Calculated properties

Crystal & Symmetry & Functional & Energy of formation [eV per atom] \\
\hline
NaLiSn$_2$Cl$_6$ & R3, rhombohedral & PET-MAD-S 1.6 (machine-learned potential) & -1.52 \\
Tl$_3$SbS$_3$ & Cm, monoclinic & LDA & -0.06 \\